## gas-phase dissociation Sc(NH2)(OEt)2⁺ → Sc(NH2)(OEt)⁺ + OEt
ωB97M-V//ωB97X-D3(BJ) results
remark: not checked against measurements; a structure keeps a stray imaginary mode
dissociation energy at 0 K: 2.37 eV

## gas-phase dissociation Mg(NHMe)(NEtMe)⁺ → Mg(NHMe)⁺ + NEtMe
ωB97M-V//ωB97X-D3(BJ) results
remark: not checked against measurements
dissociation energy at 0 K: 2.81 eV